First-principles data

Within r²SCAN+rVV10, Cu2GeTe2S (Cc) is found to have an average surface energy of the equilibrium crystal shape of 0.45 J/m², a largest {hkl} Wulff area fraction of 26 %, a degree of flatness of the equilibrium particle shape of 1.13, an elongation of the Wulff shape of 1.03, a particle sphericity from the Wulff construction of 0.92 and a 5 nm particle formation energy of -0.062 eV atom⁻¹.